DFT results

- CoCuAl₂ (Fm-3m): r2SCAN meta-GGA incompressibility 152 GPa